DFT results

According to GGA-PBEsol, Ti3Cu4In in P4/mmm has a density of states within about 0.4 eV of the Fermi level of 0.875 states/eV per atom, a spin polarisation near the Fermi level of 5.96 % and a largest spin moment on one atom of 0.687 μB.
At the GGA-PBEsol level, Ga2Al2NP3 in Cm (remark: doubtful: the gap is so narrow that the bands may be inverted) shows a hole mass (harmonic mean over directions) of 0.265 m_e.
At the GGA-PBEsol level, SrPtSb in P-6m2 shows a density of states within about 0.2 eV of the Fermi level of 0.480 states/eV per atom and a mean Fermi velocity of 6.188 10⁵ m/s.
According to vdW-DF2, a neutral phosphorus vacancy in SrAuP in I-4m2 (30 atoms per supercell) has a density of states within about 0.4 eV of the Fermi level of 0.230 states/eV per atom.
According to SevenNet-0 (machine-learned potential), a neutral Ru vacancy in Hf2RuGe2 in P4/mbm (30-atom cell, from the pure elements) has a defect formation energy of 1.3 eV.
At the r²SCAN level, CdHg2ZnS4 in P3m1 shows a mean electron mass of 0.08 electron masses.
At the r²SCAN level, the (101) surface of MnCo3Al2 in P4/mmm (5.4 Å film) shows a net moment of 1.3 μB per atom.
According to rVV10, a neutral Se vacancy (site 8 of 8) in Zr2SnPtSe8 in P3m1 (36-atom cell) has a density of states within about 0.4 eV of the Fermi level of 0.280 states/eV per atom.